DFT (r2SCAN) gives a (01$\bar{1}$5)-oriented rhombohedral VGaO$_{2}$ surface [No. 166] a WF of 3.77 eV. DFT (r2SCAN) gives a (1 0 2)-oriented orthorhombic RhCo$_{2}$ surface [No. 62] a WF of 4.78 eV. DFT (r2SCAN) gives a (2 1 0)-oriented orthorhombic CrTiGe surface [No. 62] a WF of 4.58 eV. DFT (r2SCAN) gives a (1 1 1)-oriented tetragonal Al$_{4}$CuMn$_{4}$Ge surface [No. 83] a WF of 4.20 eV. DFT (r2SCAN) predicts that a (11$\bar{2}$1)-oriented hexagonal BeCo$_{2}$Ge surface [No. 187] has a WF of 4.72 eV. DFT (r2SCAN) gives the (001) surface of MnP-type NiSi [Pnma] (no spin) a WF of 4.51 eV. In the lab, NiSi (Pnma) shows a work function of 4.84 eV. DFT (r2SCAN) gives a (01$\bar{1}$4)-oriented trigonal AlMnLa$_{2}$Si$_{2}$ surface [No. 164] a WF of 3.58 eV. r²SCAN+rVV10 gives the (001) surface of CrTeI [Pmmn] a WF of 5.55 eV. DFT (r2SCAN) gives a (10$\bar{1}$0)-oriented phi-Al$_{10}$Mn$_{3}$ surface a WF of 4.52 eV. DFT (r2SCAN) gives the (10-13) surface of MnRhGe [P63/mmc] a WF of 4.25 eV. DFT (r2SCAN) predicts that a (10$\bar{1}$0)-oriented hexagonal Re$_{2}$WC$_{2}$ surface [No. 194] has a WF of 5.11 eV. DFT (r2SCAN) gives a (2$\bar{1}$$\bar{1}$1)-oriented trigonal Zr$_{3}$N surface [No. 162] a WF of 3.69 eV. DFT (r2SCAN) gives the (110) surface of ScPtZn2 [Fm-3m] a WF of 4.39 eV. DFT (r2SCAN) gives the (100) surface of CoNi3Si8 [Pm-3m] (no spin) a WF of 4.64 eV. DFT (r2SCAN) gives a (0 0 1)-oriented tetragonal V$_{12}$Nb$_{4}$SiB$_{9}$ surface [No. 124] a WF of 4.72 eV. DFT (r2SCAN) gives a (01$\bar{1}$1)-oriented trigonal HfY$_{2}$H$_{7}$ surface [No. 164] a WF of 2.91 eV.